Simulation summary

HSE06 on r2SCAN geometries run on amorphous InGaZnO4 (a-InGaZnO4), Zn atom (bonded to 4 O; 3.32 Å from the defect) at an O vacancy holding one H (charge +1; as H on metal; the missing O was bonded to 1 In and 3 Zn; nearest metals Zn at 1.9 Å, Zn at 2.0 Å, In at 2.0 Å, Zn at 2.8 Å and Zn at 3.3 Å) (remark: such values missed their lab check; a learned potential made the glass; includes a lasting rearrangement of the glass) finished: quadrupole coupling C_Q of ⁶⁷Zn = 29.6 MHz